Simulation summary

AuRbS2O8 [P-1], neutral H in an interstitial position (H_i), relative to the pure elements, supercell of 36 atoms; HSE06 hybrid DFT; defect formation energy -0.58 eV
VKSe2 [P6_3/mmc], (11-20) surface plane, film 8.7 angstroms in thickness; DFT (PBEsol) (remark: doubtful: the cells may differ in a second way, such as a distortion that only some of them made, so their differences needn't come from the stated change); surface energy 0.64 J/m^2